First-principles data

Q: What does PBEsol give for a titanium substitutional on scandium (Ti_Sc) in trigonal YScInN₃ (P3m1, no. 156) (1/4 substitution)?
A: The ΔE_sub is 1.1 eV.

Task: estimate the PET-OMat-S+D3(BJ) (machine-learned potential) result for Ge substituting for P (site 1 of 4) in In4GaP4As (Cm) (1 in 12).
Answer: ΔE_sub 1.3 eV

Q: What does r2SCAN+rVV10 give for Fe substituting for Ni in PtNiCuAl3 (R3m) (1 in 4)?
A: The ΔE_sub is 0.2 eV.

Q: What does PBEsol give for a bismuth substitutional on germanium (Bi_Ge) in monoclinic Si₃C₂Ge (P2₁, no. 4) (1/4 substitution)?
A: The ΔE_sub is 1.7 eV.

Q: What does r²SCAN give for an iodine substitutional on selenium (I_Se) in monoclinic MnSe (C2/m, no. 12) ((112̄0)-oriented, in-plane biaxial strain of +2%, 1 of 18 sites doped) (remark: doubtful: it includes the strain energy of another functional's geometry)?
A: The ΔE_sub is 2.2 eV.

Q: What does vdW-DF-cx give for Cu substituting for Co in fluorite-type CoSi2 (Fm-3m) (1 in 8) (remark: doubtful: it includes the strain energy of another functional's geometry)?
A: The ΔE_sub is 1.6 eV.

Task: estimate the r2SCAN+rVV10 result for Ga substituting for Ge in PtPdGeSi (P21/m) (1 in 8) (remark: doubtful: it includes the strain energy of another functional's geometry).
Answer: ΔE_sub -0.7 eV

Task: estimate the PET-OMat-S (machine-learned potential) result for a bromine substitutional on selenium (Br_Se) in rhombohedral Mn₂SSe (R3̄m, no. 166) (1/7 substitution).
Answer: ΔE_sub 0.2 eV